HSE06 + transition-state theory with r2SCAN prefactors gives an O vacancy capturing one H in amorphous Ga-Sn-O (Ga:Sn = 1:1) (site mean) (remark: a learned potential made the glass; not checked against measurements) a log10 of the lowest-barrier hop's rate per second (charge +1, from H on metal to a hydroxyl, at 100 °C) of -1.1, a log10 of the lowest-barrier hop's rate per second (charge +1, from H on metal to a hydroxyl, at 250 °C) of 2.8 and a log10 of the lowest-barrier hop's rate per second (charge +1, from H on metal to a hydroxyl, at 400 °C) of 5.1. rev-vdW-DF2 gives MoCl₄* + H* → MoCl₃* + HCl* on Mo(321) (10.8 H/nm² precoverage) (surface cell area 1.11 nm²) (remark: this method missed its lab check on clean surfaces' barriers; the layer rearranges into a higher form than its reference, and a lower one may exist; only an estimate, as no saddle converged; the clean surface's value is doubtful) an energy of the transition state less that on the clean surface, both relative to the gas of 0.72 eV. HSE06-D3(BJ)//r2SCAN+rVV10 predicts that the etch step (*O)3Si(OSi(CH3)3) + HCl(g) → (*O)3SiCl + Si(CH3)3(OH)(g) (HCl replacing OSi(CH3)3) on amorphous SiO2 with 2.1 OSiMe3 and 2.1 OH per nm² (at the Si that starts bonded to O at 1.59, O at 1.61, O at 1.65 and O at 1.65 Å, whose 1.59 Å bond breaks, 1.45 nm² cell) (remark: r2SCAN+rVV10 missed its lab check on barriers; a higher saddle may lie on the way; one patch of a glass that a learned potential made; one site of one small amorphous model; the saddle covers only a later part of the step; the saddle covers only part of the step) has a reverse barrier (from the adsorbed products) of 0.88 eV. r2SCAN+rVV10 gives a C atom (in CH2Ga; bonded to 2 H and Ga, and to Ga of the surface) of the adsorbed product of the step O-GaMe2* → O-Ga(CH2)* + CH4 (earlier: GaMe3 binds at O-H and loses Me as CH4) on hydroxylated β-Ga₂O₃(010) (5.8 terminal OH/nm², 5.8 bridging OH/nm²) (at a coverage of 0.73/nm²) (remark: the product may have lower forms) a bond length C-H of 1.09 Å, a bond length C-Ga of 1.92 Å, a bond length C-Ga (to the surface) of 2.04 Å and a height above the adsorbate-free surface's top heavy atom of 0.1 Å. RPBE//rev-vdW-DF2 predicts that the reaction Rh(CH2CHCH2)(CO)2* → Rh(CH2CCH2)(CO)2* + H* on Si-terminated MnP-type RhSi(011) (axes b < a < c) precovered with 12.6 Si per nm² (1.58 nm² cell) (remark: the barrier may be too high, as the path starts above the reactants' lowest state; the search may have missed a lower arrangement of the layer) has an energy of the transition state relative to the gas-phase reactant of 1.51 eV and an energy of the transition state less that on the clean surface, both relative to the gas of 0.83 eV. PBEsol on HSE06 geometries gives a La atom occupying a Zr lattice site paired with a Ta atom occupying a Zr lattice site in monoclinic ZrO₂ (P2₁/c) (charge -1, spin 1/2, about C1 symmetry, nucleus: Ta with 7 O at 1.99 to 2.25 Å, part of the defect and with the most spin) a net spin on the atom (in its Voronoi cell) of 0.468 electrons. r²SCAN gives wurtzite ZnO with 25% Ca on the cation sublattice ((0001)-oriented film at -1% biaxial strain, single Zn₃₆Ca₁₂O₄₈ special quasirandom structure, lowest unconstrained polarization-switching path found for 48 formula units) (remark: not checked against measurements) a switching barrier of 42.7 meV per formula unit. HISS gives one added water molecule (whole or as two hydroxyls) in amorphous Ga-Zn oxide (Ga:Zn = 1:2) (at a site beside a void where it rests at charge 0 as two hydroxyls, with O bonded to Ga at 1.86 Å, Ga at 1.88 Å, and O bonded to Zn at 2.01 Å, Zn at 2.06 Å, Zn at 2.07 Å) (remark: a learned potential made the glass; not checked against measurements, and a related check on crystals missed; one site in one model; includes a lasting rearrangement of the glass) an energy as two hydroxyls less that as the whole molecule of -0.48 eV. rev-vdW-DF2//r2SCAN+rVV10 predicts that the etch step (*Si)2(*SiH)SiH + CF3(g) → (*Si)2(*SiH)Si• + CHF3(g) (CF3• taking H) on hydrogen-passivated Si(100)-2×1 surface with one hydrogen atom on each dimer atom (1.18 nm² surface cell) (remark: not checked against measurements) has an adsorption energy before reaction (negative if bound) of -0.15 eV, a reaction energy (from the separated reactants to the separated products) of -1.21 eV, a reaction energy (from the separated reactants to the adsorbed products, before desorption) of -1.38 eV and a desorption energy of the gaseous product of 0.18 eV. r2SCAN+rVV10 predicts that a substrate-free HfO₂ film with a thickness of 6 cation layers, cut parallel to the (111) plane of the polar Pca21 crystal (c-polarized, +P face with 1 extra OH⁻ and −P face with 1 extra H⁺, doped 2 Gd for Hf with 1 O vacancy per 45 Å² cell, dopants central) (remark: not checked against measurements; the doped film is only metastable) has a solution energy (taking up bixbyite Gd2O3 and giving off monoclinic HfO2) of 0.307 eV per Gd. r²SCAN gives In in an interstitial position in cubic Sc₂O₃ (Ia3̄) (in the lowest-energy configuration along its migration path) (remark: a rival form or path lies close; not checked against measurements) a relaxation volume (charge +3, Fermi level at the valence band top) of 15.1 Å³ and a relaxation volume (charge +3, Fermi level at the conduction band bottom) of 19.1 Å³. GGA-PBEsol gives Nb_4 cluster on the clean TaC(100) surface (lowest-energy structure found, unreacted with the surface) (remark: the same calculation in r2SCAN+rVV10 missed its lab check; the program warned about an electronic state) a binding energy per atom against free atoms (positive if bound) of 6.78 eV. HSE gives an N dangling bond (backed by two Si) near the interface of Si3N4 on GaN(1-100) (3.4 Å from interface 2 on the amorphous Si₃N₄ side) (remark: one site in one model; this method missed its lab check) an effective correlation energy U (charge 0) of 0.22 eV. rev-vdW-DF2 predicts that Mo(NH₃)(PF₃)_ads → Mo(NH₃)_ads + PF₃_ads on Mo₂N(001) (β phase, Mo/N surface termination) (remark: this method puts whole depositions too far uphill) has a reaction energy (each species adsorbed separately) of -0.20 eV. r2SCAN on HSE06 geometries gives N on O's site next to interstitial H in α-quartz GeO2 (P3121) (charge +1, spin 1/2, about C1 symmetry, nucleus: O with 2 Ge at 1.74 to 1.75 Å, 3.28 Å from the atom with the most spin) a quadrupole coupling eQVzz/h of ¹⁷O of -7.13 MHz and a net spin on the atom (in its Voronoi cell) of 0.007 electrons. GGA-PBEsol predicts that cubic AlNi₃ (Pm3̄m) (L1₂ structure, shear on (111) along [1̄1̄2], all other stresses relaxed) (remark: past the first instability in PBEsol) has a stiffness of the softest long-wavelength acoustic wave (at 17.5% shear strain) of -10.2 GPa, a stiffness of the softest long-wavelength acoustic wave (at 21% shear strain) of -19.0 GPa and a stiffness of the softest long-wavelength acoustic wave (at 24.5% shear strain) of -25.7 GPa. RPBE ΔSCF on r2SCAN+rVV10 geometries predicts that an O atom (bonded to Mo, and to Ir of the surface) of intact adsorbed MoOCl4 on Ir(111)-(2×2)-O (θ = 1/4, fcc sites) (at a coverage of 0.98/nm²) (remark: not checked against measurements; at best metastable, as a reacted form is lower) has a core-level O 1s binding-energy shift (relative to O bonded to Mo in gaseous MoOCl4, after adding the adsorbate-free surface's work function) of -3.15 eV. GGA-PBEsol predicts that orthorhombic IrSi (Pnma) (MnP-type, b < a < c, (100)[010] shear, all other stress components relaxed) (remark: the same calculation in r2SCAN missed its lab check) has an ideal shear strength (first peak of the true stress) of 11.2 GPa. r²SCAN predicts that a free-standing (110) slab, 0.83 nm thick, of cubic OsSi (Pm3̄m) (4-atomic-layer-thick film) (remark: this method missed its lab check on elements' work functions) has a work function of 5.05 eV. DD-PBE0 on HSE06 geometries predicts that a S atom occupying a C lattice site in 4H-SiC (P6₃mc) (4H polytype, charge +1, spin 1/2, on the hexagonal site of C, about Cs symmetry, nucleus: Si with 4 C at 1.87 to 1.89 Å, 3.12 Å from the atom with the most spin, mean of 2 alike) (remark: rough, as it's sensitive to the k-mesh; the isotropic part lacks core polarization) has an isotropic ²⁹Si hyperfine coupling a of -20.8 MHz and an axial ²⁹Si hyperfine coupling b (A∥ = a + 2b) of -1.39 MHz. HSE06 on r2SCAN+rVV10 geometries gives a free-standing (100) film of 6 cation layers cut from cubic (fluorite, Fm-3m) CeO2 (with 1 × (O added as a peroxide) on each face per 29 Å² cell) (remark: not checked against measurements; the k-mesh can miss a band edge) an electron affinity (from the bulk band edge, mean of both faces) of 5.21 eV. GGA-PBEsol predicts that the band of the symmetric Si-C stretch of CH3 bonded to Si (one mode per cell) at the reacting site after the step SiMe3(NMe2) → SiMe3* + NMe2* on bare GaN(10-10) (1.0 nm² cell) (remark: not checked against measurements; the product may have lower forms) has an infrared intensity (per cell, field normal to the surface) of 6.1 km/mol. harmonic transition-state theory on RPBE//rev-vdW-DF2 gives MoF₆* + H* → MoF₅* + HF* on Mo/Si-terminated tetragonal MoSi₂(110) (remark: the saddle is only one stage's, and another may be higher; a lower path, on which other bonds change too, may exist; DFT didn't follow the whole path; the saddle is mainly another motion than the bond's breaking) a log10 of the forward rate constant in s⁻¹ (200 °C, per site at unit coverages) of 2.7, a log10 of the forward rate constant in s⁻¹ (300 °C, per site at unit coverages) of 4.7, a log10 of the forward rate constant in s⁻¹ (400 °C, per site at unit coverages) of 6.1 and a log10 of the backward rate constant in s⁻¹ (300 °C, per site at unit coverages) of 1.4. PBE0-D3(BJ)/SMD//B3LYP-D4 gives the Ge(GeH₃)(OH)₂-GeH₃ + HF reaction in water (Ge-Ge cleavage, Ge cluster model) (6 additional explicit waters, etchant concentration 1 mol/L, direct mechanism with no adduct formation, alternative to the lowest-energy path located) (remark: this method missed its lab check; ωB97M-V's barriers for Ge and SiGe are far above those from measured etch rates) a Gibbs energy barrier at 25 °C (largest rise from the reactants or any minimum reached first) of 129.5 kJ/mol. r2SCAN on HSE06 geometries gives a Lu atom occupying a Hf lattice site paired with a Zr atom occupying a Hf lattice site in monoclinic HfO₂ (+1 charge state, S = 1, near-C1 symmetry) a net spin on all the Hf atoms of -0.06 electrons, a net spin on all the Lu atoms of 0.03 electrons, a net spin on all the O atoms of 2.06 electrons and a net spin on all the Zr atoms of -0.02 electrons. r2SCAN+rVV10 predicts that H (one atom) on suspended Stone-Wales-defective graphene (remark: r2SCAN+rVV10 missed the one such barrier measured; bonds of the sheet break open; the atom probably desorbs more easily than it passes) has a barrier to pass through the sheet from where it lands of 2.90 eV. HSE gives a B atom occupying a Si lattice site paired with a Ge atom occupying a Si lattice site in beta-Si₃N₄ (P6₃/m) (charge 0, spin 1/2, about Cs symmetry, nucleus: Si with 4 N at 1.73 to 1.76 Å, 3.22 Å from the atom with the most spin, mean of 2 alike) a net spin on the atom (in its Voronoi cell) of 0.000 electrons, a net p spin on the atom (in its PAW sphere) of -0.001 electrons and a net d spin on the atom (in its PAW sphere) of 0.001 electrons. GGA-PBEsol gives the band of the Si-H stretch of SiH bonded to two Cl and Si (one mode per cell) at the reacting site after the step SiH2Cl2(g) → SiHCl2* + H* (at the two atoms of one dimer (bare Si and bare Si)) on clean Si₀.₂₅Ge₀.₇₅(001)-(2×1) surface (cell area 2.5 nm²) (remark: not checked against measurements; the product may have lower forms) an infrared intensity (per cell, field normal to the surface) of 1.2 km/mol. r²SCAN gives a Zn atom (bonded to 4 O at 1.91 to 1.97 Å) in amorphous In-Zn-O with In:Zn = 1:3 (melt-quench model no. 7, without defects) (remark: such values missed their lab check; a learned potential made the glass) a quadrupole coupling C_Q of ⁶⁷Zn of -15.5 MHz and a field-gradient asymmetry η of 0.77. r2SCAN+rVV10 gives a wurtzite Al₀.₇₅Y₀.₂₅N(0001) capacitor with short-circuited Mo(110) electrodes (8 cation planes thick, ordered alloy with zigzag chains of the rarer cation, bcc Mo strained to fit the film, single domain, at the interface that the polarization points away from) (remark: not checked against measurements; the electrode is strained by up to 5.1%; an interface reacted) an areal density of contacts from the film's Y to the electrode's Mo of 12.1 per nm², a shortest length of contacts from the film's Y to the electrode's Mo of 2.95 Å and a mean length of contacts from the film's Y to the electrode's Mo of 3.43 Å. rev-vdW-DF2 gives the reaction Al(Me-amd)(C2H5)* → Al(C2H5)* + Me-amd* on Al/Cu-terminated θ-CuAl2(101) (Me-amd: N,N'-dimethylacetamidinate) (remark: DFT didn't follow the whole path) a Al-N distance in the transition state (breaking bond) of 2.76 Å, a magnitude of the transition state's imaginary frequency (rigid slab) of 87 cm-1, a net Bader charge on the adsorbate in the transition state of -0.30 e and a zero-point correction to the forward barrier of -0.02 eV. PBE0-D3(BJ)//ωB97X-D3(BJ) predicts that the gas-phase dissociation S(NEtMe)2 → S(NEtMe) + NEtMe (remark: not checked against measurements) has a bond dissociation energy at 0 K of 1.91 eV.